Computed values

crystal, symmetry, system, method, result, measured
La₁₆MnO₁₆Se₃S₈, "Fmm2, No. 42", -, HSE06, computed energy band gap 2.24 eV, -
δ′-niobium mononitride, -, (202̄3) facet, r2SCAN, electron work function 3.48 eV, NbN (phase not stated): work function 3.92 eV
Al₂C, "P6₃/mmc, No. 194", -, r2SCAN, B0 131 GPa, -
Li₃Be₂GeBi, "P4̄m2, No. 115", spin polarisation off, r2SCAN, formation energy per atom -0.11 eV per atom, -
NaCu(SO4)F, C2/c, (100) surface, r2SCAN+U, ionisation energy 7.74 eV, -
NiGeSb, P21/c, "(100) surface, another cut, no spin", r2SCAN, surface energy per unit area 0.95 J m-2, -
Cu3Au-type ScIr₃, -, -, r2SCAN, B0 265 GPa, -
SrCoRuO₅, "C2/c, No. 15", -, HSE06, formation energy per atom -1.63 eV per atom, -